Crystal; Symmetry; Case; Theory; Remark; Result; measured
monoclinic AlBN2; Pm; under biaxial strain of +0.75% in the (100) plane; rev-vdW-DF2; -; volume per atom 10 A^3/atom; -
rhombohedral In2Ga2BN5; R3m; -; DFT (PBEsol); -; volume per atom 12 A^3/atom; -
trigonal ordered Cd0.5Hg0.5Se0.25Te0.75; P3m1; -; hybrid DFT (HSE06); -; volume per atom 34 A^3/atom; -
TiSTe; P-3m1; -4.5% biaxial strain in the (0001) plane; rVV10; -; volume per atom 22 A^3/atom; -
trigonal Mg2Al2S3Te2; P-3m1; under biaxial strain of -0.8% in the (0001) plane; optB86b-vdW; -; theoretical minimum direct band gap 2.691 eV; -
tetragonal GaB2N2P; I-4m2; -; TASK; -; theoretical minimum direct band gap 1.445 eV; -
cubic SrCa3Ag; Pm-3m; -; LDA+SOC; doubtful; DOS near EF (about ±0.2 eV) 1.207 states/eV per atom; -
greenockite (cadmium(II) sulfide); -; uniaxial [1-100] strain of +0.5%; DFT (PBEsol); -; "ΔE vs. the undeformed cell 0.091 meV/atom; tension-positive uniaxial stress 0.246 GPa"; -
tetragonal Ir4Ru; I4/m; -; vdW-DF-cx; -; DOS near EF (about ±0.4 eV) 0.924 states/eV per atom; -
tetragonal BaPdInZn2; I4mm; -; SG4; -; theoretical bandgap 0.0 eV; -
rhombohedral Cu2TeBr6; R-3; uniaxial [1-100] strain of -2.4%; r2SCAN+D3(BJ); -; lowest optical phonon frequency at Γ (imaginary shown as negative) 43.01 1/cm; -
tetragonal Na2MgPbSe4; I-4; under 1 GPa; PET-OMAD-S (machine-learned potential); "doubtful: it relaxed to a cell whose proportions differ from the given one's by over 8%; without LO-TO splitting"; top zone-centre optical mode 315 1/cm; -
monoclinic ordered Ca2ZnSb0.5As0.5Bi; Cm; -; DFT (r2SCAN); -; volume per atom 28 A^3/atom; -
Nb2Pt; I4/mcm; -1.6% biaxial strain in the (001) plane; DFT (r2SCAN); -; theoretical bandgap 0.0 eV; unstrained Nb2Pt (P42/mnm): band gap = 0 eV (a metal, no gap)
MgSc2ZrO6; R3; -; HISS; -; theoretical minimum direct band gap 7.090 eV; -
tetragonal Zr4Nb3; I4/mmm; -; DFT (r2SCAN); -; volume per atom 21 A^3/atom; -
rhombohedral ordered In0.25Ga0.75Sb0.5As0.5; R3m; -; DFT (r2SCAN); -; E_f -0.3 eV/atom; -
rhombohedral NiGaF6; R-3; -; WC; -; "DOS near EF (about ±0.2 eV) 0.558 states/eV per atom; spin polarization ratio near the Fermi energy 87.49 %; maximum atom-resolved spin moment 0.816 μ_B"; -
monoclinic ordered Hf0.5Zr0.5MoN2; P2/m; -; PET-MAD-S 1.6 (machine-learned potential); -; lowest optical phonon frequency at Γ (imaginary shown as negative) 19.69 1/cm; -
HfFe5; F-43m; +3.6% uniaxial strain along [110], other dimensions held; PBEsol+DMFT; -; "largest screened d-shell local moment in the paramagnetic phase 2.574 μ_B; max. d-shell μ_inst 2.793 μ_B"; -
triclinic In2SnTe5; P1; -; DFT (r2SCAN); -; me* 0.58 m₀; -
Sc5InAlN7; R3m; -; hybrid DFT (HSE06); -; me* 0.41 m₀; -
orthorhombic MgZn2O3; Imm2; -; DFT (LDA); doubtful: it includes the strain energy of another functional's geometry; relative energy E_rel (reference: P-3m1 structure) -16.54 meV/atom; -
cubic TiOsTl2; F-43m; -; BEEF-vdW; without LO-TO splitting; top zone-centre optical mode 128 1/cm; -